Simulation summary

When PbCa$_4$GeO$_8$ (space group Cmmm) is calculated with PBEsol+D3(BJ), the effective mass of electrons is 0.43 mₑ.

When a (101)-oriented film of intermetallic TaIr (about 11 Å thick ({210} on the underlying cubic axes)) is calculated with r2SCAN, the DOS near E$_F$ (about ±0.2 eV) is 0.748 states/eV per atom.

When the (10-11) surface of Ta2W (space group P-3m1) (9.2 Å film) is calculated with HSE06 (remark: doubtful: it includes the strain energy of another functional's geometry), the surface energy is 3.56 J m⁻².

We ran r2SCAN+D3(BJ) on the (010) surface of In4AlN5 (space group Cm) (3.4 Å film) (remark: doubtful: the cells may differ in a second way, such as a distortion that only some of them made, so their differences needn't come from the stated change) and found that its ionization potential (IP) is 5.18 eV.

We ran r2SCAN on a (11-20)-oriented surface of intermetallic TaSn$_2$ (space group P6$_2$22) (6.2 Å film) and found that its surface energy is 1.19 J m⁻².

When a (10-10)-oriented surface of intermetallic Hf$_2$Zr$_7$ (space group P-62m) (14.9 Å film) is calculated with HSE06, the electron work function is 4.28 eV.

When a (010)-oriented surface of intermetallic W$_2$CoNi (space group C2/m) (6.9 Å film) is calculated with r2SCAN, the DOS near E$_F$ (about ±0.2 eV) is 0.894 states/eV per atom, the spin polarization ratio near the Fermi energy is -7.61 % and the max. atomic spin moment m$_s$ is 1.589 Bohr magnetons.

We ran PBEsol on V4AgTe8 (space group F-43m) (remark: without LO-TO splitting) and found that its ω$_{max}$(Γ) is 274 cm-1.